Task: estimate the harmonic transition-state theory on rev-vdW-DF2 result for the reaction NH3* + Cl* → NH2* + HCl* on Rh(111) precovered with 4.0 Cl per nm² (1.01 nm² cell) (remark: this method missed its lab check on clean surfaces' barriers; an adsorbed state may be short-lived; only an estimate, as no saddle converged).
Answer: 300 °C reverse rate constant per site at unit coverages, log10(k/s⁻¹) 10.6

Task: estimate the harmonic transition-state theory on RPBE//rev-vdW-DF2 result for H-H bond scission in adsorbed H2 to give 2 H* on Mo(110) precovered by 10.7 F nm⁻² (A = 1.12 nm²) (remark: the layer has a lower arrangement that the search missed).
Answer: 300 °C reverse rate constant per site at unit coverages, log10(k/s⁻¹) 2.7 and log10 γ (reaction probability per gas-phase collision with the surface, no blocking by the layer, 300 °C) -4.0

Q: What does harmonic transition-state theory on rev-vdW-DF2 give for dissociation of adsorbed CHNH2 into CNH2* and H* on Si-terminated t-MoSi2(112) (tetragonal) (remark: this method missed its lab check on barriers)?
A: The 300 °C reverse rate constant per site at unit coverages, log10(k/s⁻¹) is 3.7.

Task: estimate the harmonic transition-state theory on optB88-vdW//rev-vdW-DF2 result for the reaction Ru(dmbd)(CO)3* + O* → Ru(CO)3* + CH3C(CH2)C(CH2)(CH3)O* on Ru(0001) (dmbd: 2,3-dimethylbutadiene) (remark: the same calculation in rev-vdW-DF2 missed its lab check on barriers; only an estimate, as no saddle converged).
Answer: 300 °C reverse rate constant per site at unit coverages, log10(k/s⁻¹) 1.0

Q: What does harmonic transition-state theory on RPBE//rev-vdW-DF2 give for the reaction TiCl4* + Si* → TiCl3* + SiCl* on Si-terminated C54-TiSi2(111)?
A: The 300 °C reverse rate constant per site at unit coverages, log10(k/s⁻¹) is 3.3.